First-principles data

| crystal | symmetry | system | functional | remark | result | lab value |
|---|---|---|---|---|---|---|
| LaMn2Al2C | P4/mmm, tetragonal | neutral carbon on the aluminum site, 24-atom cell, μi = μi(pure element) | DFT-r2SCAN | doubtful: the cell may not be fully relaxed | formation energy 1.09 eV | - |
| YAgIn5 | P4/mmm, tetragonal | substitutional cadmium impurity at the silver site, substituted fraction x = 1/4 | DFT-HSE06 | - | substitution energy 0.48 eV | - |
| Si2Se | - | neutral Si-on-Se antisite in a sheet, 24-atom cell | DFT-PBEsol | - | ionization energy 4.89 eV | - |
| Sc5As4Se | I4/m | (110) surface, 18.1 Å film | BEEF-vdW | - | computed band gap 0.00 eV | - |
| Sc3Pt3CuGe2 | P-62m, hexagonal | - | vdW-DF2 | doubtful: it includes the strain energy of another functional's geometry | formation energy -0.78 eV/atom | - |
| Hf2Zr3Se7Te3 | Cm, monoclinic | nanosheet, 2 layers thick | DFT (LDA) | - | density of states within about 0.2 eV of the Fermi level 0.191 states/eV per atom | - |
| NaAgN2O4 | Fdd2 | neutral O vacancy (3-fold site), 32-atom cell, from the pure elements | DFT-PBEsol | - | formation energy 2.65 eV | - |
| PtPd3Al3Si | R3, rhombohedral | - | DFT-HSE06 | - | density of states within about 0.4 eV of the Fermi level 0.205 states/eV per atom | - |
| Pb6SnS7 | Immm | neutral Sn-on-Pb antisite (site 3 of 3), 28-atom cell, from the pure elements | SCAN | doubtful: it includes the strain energy of another functional's geometry | formation energy 0.54 eV | - |
| LaYGeSe(11-20) surface | R3m, rhombohedral | film thickness 6.3 Å | DFT (LDA) | - | work function 3.43 eV | - |
| Ir4RhAl5 | P4/mmm, tetragonal | - | PET-OMat-S (machine-learned potential) | - | elastic constant C44 122.7 GPa; Poisson's ratio (Hill average) 0.299; longitudinal speed of sound in a polycrystal 5.396 km/s; transverse speed of sound in a polycrystal 2.891 km/s; elastic Debye temperature 402.2 K | - |
| Li3ClI2 | Imm2, orthorhombic | - | DFT-HSE06 | - | lattice constant a 4.325 Å; lattice constant b 13.04 Å; lattice constant c 6.023 Å; density 3.033 g/cm³; mean distance to the nearest neighbour 2.514 Å; shortest distance between two atoms 2.374 Å | - |
| In3Al2P5 | Cm | - | PET-MAD-S 1.6 (machine-learned potential) | - | bulk modulus 70 GPa | - |
| Li2O (dilithium oxide) | Pnma, orthorhombic | substitutional silicon impurity at the lithium site (4-fold site), substituted fraction x = 1/32 | DFT (LDA) | doubtful: it includes the strain energy of another functional's geometry | substitution energy 4.46 eV | - |
| Al3P2As | P21, monoclinic | substitutional silicon impurity at the phosphorus site (site 2 of 2), substituted fraction x = 1/16 | SOGGA11 | - | computed widest gap near the Fermi level 1.276 eV; computed gap between filled and empty levels 0.000 eV | - |
| AuAl(101) surface | P4/nmm, tetragonal | film thickness 8.8 Å | DFT-r2SCAN | - | density of states within about 0.2 eV of the Fermi level 0.368 states/eV per atom | - |
| Pd5Ag7 | C2/m | (100) surface, 12.9 Å film | DFT-PBEsol | - | computed band gap 0.00 eV | - |
| Cu2HgGeS3Te | Cm, monoclinic | - | DFT-HSE06 | - | computed smallest direct gap 0.908 eV; hole mass (harmonic mean over directions) 0.398 m_e | - |
| Nb8FeCo7Si8 | Fmm2, orthorhombic | near configuration | DFT-r2SCAN | - | shortest distance between the two Fe atoms 3.978 Å | - |
| Cd5ZnO6(010) surface | C2/m, monoclinic | film thickness 4.9 Å | HISS | - | ionization energy 5.26 eV | - |
| CaIrO3-type magnesium metasilicate | - | substitutional rhodium impurity at the magnesium site, substituted fraction x = 1/12 | DFT-PBEsol | doubtful | computed widest gap near the Fermi level 1.073 eV | undoped MgSiO3 (enstatite, Pbca): band gap = 8.8 eV (300 K, normal-incidence specular reflectance) |
| Ge13SiC2 | P1, triclinic | substitutional arsenic impurity at the germanium site (site 2 of 13), substituted fraction x = 1/26 | r2SCAN+rVV10 | - | substitution energy 0.24 eV | - |
| rhombohedral potassium metaniobate | - | substitutional vanadium impurity at the niobium site, with 25% vanadium | DFT-HSE06 | - | lattice constant a 5.633 Å; lattice constant c 6.954 Å; mean distance from the doped site to its 6 nearest neighbours 1.956 Å; change in volume per atom -1.431 % | - |
| GaAlO2 | R-3m, rhombohedral | substitutional fluorine impurity at the oxygen site, substituted fraction x = 1/14 | DFT-r2SCAN | - | lattice constant a 2.807 Å; lattice constant c 18.69 Å; mean distance from the doped site to its 4 nearest neighbours 2.095 Å; change in volume per atom 3.146 % | - |